Calculated properties

[HSE06 hybrid DFT] FeAsS (space group P21/c): calculated band gap = 1.5 eV [observed: band gap = 0.78 eV]
[r²SCAN+D3(BJ)-ATM] ordered Cs0.5Rb0.5InTe2 (space group C2, No. 5), Se_Te defect (site 2 of 2), 1 in 16: calculated widest gap near the Fermi level = 1.873 eV, calculated gap between filled and empty levels = 1.873 eV
[r2SCAN meta-GGA] HfNi4P2 (space group P42/mnm): density = 9.487 g/cm³, mean distance to the nearest neighbour = 2.290 Å, lattice constant a = 6.864 Å, lattice constant c = 3.531 Å, mean distance from P to its 6 nearest neighbours = 2.242 Å
[HSE06@PBE] ZrSiC2 (space group P63mc, No. 186): calculated smallest direct gap = 1.344 eV